First-principles data

BaV13O18 [P-1]
functional: r²SCAN+U
largest atomic moment: 1.87 μB
magnetisation: 0.00 T
lead of parallel spins over the best other order: -135 meV per magnetic atom

SrNi2(PO4)2 [P-1]
functional: r²SCAN+U
largest atomic moment: 1.71 μB
magnetisation: 0.00 T
lead of parallel spins over the best other order: -3 meV per magnetic atom